r2SCAN-D4//PBE0-D3(BJ) gives the gas-phase reaction SiH → Si + H a bond dissociation enthalpy at 298 K of 294.3 kJ/mol.
B2GP-PLYP-D3(BJ)//ωB97X-D3(BJ) gives the gas-phase dissociation GaH(OtBu) → Ga(OtBu) + H (remark: not checked against measurements) a bond dissociation energy at 0 K of 0.99 eV.
r2SCAN+rVV10 gives P21/c ZrO2 with 6.25% of the cations replaced by Ga and 6.25% by Nb (stress-free, one quasi-random Zr28Ga2Nb2O64 cell) a mean static permittivity (at fixed strain) of 20.7, a lowest principal static permittivity (at fixed strain) of 16.8, a middle principal static permittivity (at fixed strain) of 21.8 and a highest principal static permittivity (at fixed strain) of 23.4.
optB88-vdW//rev-vdW-DF2 predicts that the reaction 1/2 [RuCl4]2(g) + 4 HI(g) → Ru(s) + 2 I2(g) + 4 HCl(g) (remark: this method missed its lab check, putting depositions too far uphill) has an electronic reaction energy of -1.17 eV, a reaction free energy with each gas at 1 bar (200 °C) of -1.97 eV, a reaction free energy with each gas at 1 bar (300 °C) of -2.14 eV and a reaction free energy with each gas at 1 bar (400 °C) of -2.31 eV.
r2SCAN+rVV10 gives the etch step (*Si)2(*SiH)SiF + HF(g) → (*Si)2SiF2 + *SiH2 (HF breaking the Si-Si dimer bond; biaxially strained by -2%) on H-terminated Si(100)-(2×1), one H per dimer atom (1.14 nm² cell) a zero-point correction to the activation barrier (from the adsorbed state) of -0.10 eV, a zero-point correction to the transition-state energy (relative to the separated reactants) of -0.03 eV, a zero-point correction to the adsorption energy before reaction of 0.07 eV and a zero-point correction to the reaction energy (from the separated reactants to the product) of 0.04 eV.
transition-state theory on optB88-vdW//r2SCAN+rVV10 predicts that the reaction Hf(NMe2)4 → Hf(NMe2)3* + NMe2* (Hf(NMe2)4 = tetrakis(dimethylamido)hafnium) at a full inhibitor layer of aniline (bound by aniline → C6H6N* + H*; 4.5 per nm²) on bare C54-phase TiSi2(001) (1.57 nm² cell, gas at 10 Pa) (remark: not checked against measurements; from a constrained structure, not a true saddle; other bonds change too; the slab has a lower form; with estimated vibrations) has a log10 of the rate constant of the reaction from the adsorbed state in s⁻¹ (250 °C) of -37.7.
ωB97M-V//ωB97X-D3(BJ) gives the gas-phase dissociation InMe2(hfac) → InMe(hfac) + CH3 (hfac: hexafluoroacetylacetonato) (remark: not checked against measurements) a bond dissociation energy at 0 K of 2.86 eV.
PBEsol ΔSCF on r2SCAN+rVV10 geometries gives a C atom (in C10H14IrO4; bonded to H and 2 C; C-C 1.40 Å) of the adsorbed product of the step O-H* + Ir(acac)3 → O-Ir(acac)2* + Hacac on hydroxyl-covered (0001) face of alpha-Al2O3 bearing 15.3 bridged OH groups per square nanometre (coverage 0.73 per nm²) (remark: its lab check passed, but had no case like this; the product may have lower forms) a core-level C 1s binding energy (from the vacuum level of the adsorbate-free surface, calibrated to one measured line) of 288.59 eV.
CCSD(T)//ωB97X-D3(BJ) gives gaseous N2O (name: nitrous oxide) a vertical ionization energy of 12.94 eV and an adiabatic ionization energy of 12.84 eV.
RPBE on rescaled r2SCAN geometries gives a free-standing 0.63 nm thick (100) film of Mo (Im-3m) (4 atomic layers, with 10.1 N atoms/nm² adsorbed in an ordered layer on the top face) (remark: functionals differ widely on its moments) a largest atomic magnetic moment of 0.22 μB, a lowest atomic magnetic moment (negative if opposed to the largest) of -0.01 μB and a net sum of the atomic magnetic moments (per 5-atom cell) of 0.31 μB.
PBEsol + Boltzmann transport with a constant mean free path predicts that Chevrel Mo6LiSe8 (r2SCAN structure) (remark: the same calculation in r2SCAN missed its lab check; the mean Hall coefficient's sign depends on the scattering that is assumed) has an ordinary weak-field Hall coefficient at 295 K (negative if electron-like) (field along a) of 0.561 ×10⁻¹⁰ m³/C, an ordinary weak-field Hall coefficient at 295 K (negative if electron-like) (field along c) of -6.45 ×10⁻¹⁰ m³/C and an ordinary weak-field Hall coefficient at 295 K (negative if electron-like) (averaged over directions) of -1.78 ×10⁻¹⁰ m³/C.
LC-ωPBE-D3(BJ)/SMD//B3LYP-D4 predicts that the aqueous cleavage of the Si-O bond of Si(OH)2-O in the ring Si(OH)2O(SiH2O)2 (a cluster model of strained SiO2) by water (3 further explicit waters, in pure water, associative path) (remark: this method missed its lab check) has a Gibbs energy barrier at 25 °C (largest rise from the reactants or any minimum reached first) of 81.3 kJ/mol and a log10 of the Eyring rate per bond in s⁻¹ (25 °C, in pure water) of -1.4.
r2SCAN+rVV10//rev-vdW-DF2 gives SiH3OC(CH3)(CHC(CH3)(O))* → SiH2OC(CH3)(CHC(CH3)(O))* + H* on Ni/Si-terminated NiSi(111) (remark: the same calculation in rev-vdW-DF2 missed its lab check; the barrier may be too low, as DFT didn't follow the whole path) an energy of the transition state relative to the gas-phase reactant of -2.31 eV.
r2SCAN+rVV10 predicts that a shorted capacitor of wurtzite Al0.67Sc0.33N (0001) between V(001) electrodes (8 cation planes thick, ordered alloy with zigzag chains of the rarer cation, bcc V strained to fit the film, single domain) (remark: the same calculation in HSE06 missed its lab check; the electrode is strained by up to 5.4%; an interface reacted; a band edge is near the Fermi level in r2SCAN+rVV10, so carriers may spill into the film) has an electron barrier (interface that the polarization points away from) of 1.03 eV, an electron barrier (interface that the polarization points toward) of 0.22 eV, a hole barrier (interface that the polarization points away from) of 2.08 eV and a hole barrier (interface that the polarization points toward) of 2.90 eV.
a collision-limit estimate on PBE0-D3(BJ) gives the gas-phase reaction [Sb(OH)3]2 → 2 Sb(OH)3 (remark: not checked against measurements; at the collision or kT/h limit) a log10 of an upper bound on the high-pressure rate constant in s⁻¹ (200 °C) of 13.0.
a collision-limit estimate on r2SCAN-D4//PBE0-D3(BJ) with Lindemann falloff predicts that the gas-phase reaction CH2CNH → CH2CN + H (remark: not checked against measurements) has a log10 of an upper bound on the rate constant in s⁻¹ (300 °C, in 100 Pa of N2) of -11.9.
r2SCAN+rVV10 gives wz-GaN with Zr and compensating vacancies on 18.8% and 6.25% of the cation lattice sites, respectively (stress-free, one quasi-random Ga36Zr9N48 cell) (remark: not checked against measurements) a static permittivity perpendicular to c (at fixed strain) of 11.46 and a static permittivity along c (at fixed strain) of 18.95.
DFT-r2SCAN predicts that an O atom (bonded to 1 In, 1 Ga and 1 Zn; 3.25 Å from the defect) at an O vacancy (charge +2; the missing O was bonded to 1 In, 1 Ga and 2 Zn; nearest metals Ga at 2.0 Å, Zn at 2.1 Å, Zn at 2.2 Å, In at 2.4 Å and Ga at 3.5 Å) in InGaZnO4 with an amorphous structure (remark: not checked against measurements; a learned potential made the glass; without the cell's charged background, about 0.2 eV higher per unit of positive charge; with the core hole its sign may differ) has an initial-state O 1s binding-energy shift (relative to its element's mean in the defect-free film) of -0.81 eV and an initial-state O 1s binding-energy shift (relative to the same atom without the defect) of 0.15 eV.
RPBE gives TaN (No. 225) (in shear on (001) along [110], other stresses relaxed) (remark: in r2SCAN the structure is unstable, or nearly so, even before it's strained) a true shear stress (at 16.6% shear strain) of 8.12 GPa, a true shear stress (at 17.5% shear strain) of 8.25 GPa, a true shear stress (at 21% shear strain) of 9.87 GPa, a true shear stress (at 24.5% shear strain) of 12.6 GPa, a true shear stress (at 28% shear strain) of 15.7 GPa and a true shear stress (at 31.5% shear strain) of 18.6 GPa.
ωB97M-V/SMD//B3LYP-D4 with no outer waters predicts that the aqueous equilibrium [Cu(H2O)4]⁺ + S2O3²⁻ ⇌ [Cu(S2O3)(H2O)3]⁻ + H2O (ligand, in any protonation state: thiosulfate) (remark: this method missed its lab check; the method's mean absolute error on like measurements is 8.1 log units) has a log10 of the binding constant at 25 °C of 14.1 and a standard Gibbs energy of reaction at 25 °C of -80.7 kJ/mol.
rev-vdW-DF2 predicts that the band of the C-H stretch of CH bonded to three Si (one mode per cell) at the reacting site before the step H* + H* → H2(g) (at an atom of a step's edge and the lower terrace's nearest (C-H and Si-H); with very narrow terraces) on hydrogen-covered (0001) face of 4H-SiC with bilayer-height steps (2.6 nm² cell) has a mean length of the stretching bonds of 1.109 Å.
r2SCAN+rVV10 gives parallel-stacked bilayer WSi2N4 (AbBcBbA BcCaCcB) (sites lettered from the bottom, anions in capitals, doped by two symmetric gates, carriers at 300 K, atoms held fixed, steps are vacuum above minus below, each extrapolated to the plane midway between the outermost atoms) (remark: this method missed its lab check) an electrostatic potential step with 3×10¹³ electrons per cm² of 17.9 mV.
harmonic transition-state theory on rev-vdW-DF2 gives the reaction Ta((CH3)3CN)(CH3NCH2)(N(CH3)2)2* → Ta((CH3)3CN)(N(CH3)2)2* + CH3NCH2* on Al-terminated Al3Ta(110) (remark: this method missed its lab check on barriers; the saddle has no imaginary mode on a rigid slab) a log10 of the forward rate constant in s⁻¹ (200 °C) of 2.0, a log10 of the forward rate constant in s⁻¹ (300 °C) of 4.1, a log10 of the forward rate constant in s⁻¹ (400 °C) of 5.6 and a log10 of the backward rate constant in s⁻¹ (300 °C, per site at unit coverages) of 4.6.
r2SCAN on HSE06 geometries gives the lanthanum vacancy (V_La) in hexagonal La2O3 (No. 164) (charge 0, spin 1/2, about C1 symmetry, nucleus: La with 7 O at 2.27 to 2.86 Å, 3.35 Å from the atom with the most spin) (remark: a lower, rearranged state exists; the state is in doubt; the isotropic part lacks core polarization) an isotropic ¹³⁹La hyperfine coupling a of 15.3 MHz and an axial ¹³⁹La hyperfine coupling b (A∥ = a + 2b) of 12.8 MHz.